Compound & System & Theory & Remark & Result \\
\hline
diamond cubic Si & substitutional Au paired with the H interstitial (Au(Si)–H(i)), total magnetic moment 1 μB for q = -1 and 0 μB for q = -2 & HSE06 & - & (−2/−1) defect level above the top of the valence band 1.01 eV; (−2/−1) defect level below the bottom of the conduction band 0.13 eV \\
Ti substituting for Mo in free-standing monolayer 2H-MoS2 & - & dielectric-dependent range-separated hybrid r2SCAN & such values missed their lab check & (−2/−1) defect level above the top of the valence band 2.16 eV; (−2/−1) defect level below the bottom of the conduction band 0.59 eV; defect level ε(-1/-2) with respect to the vacuum level -4.50 eV \\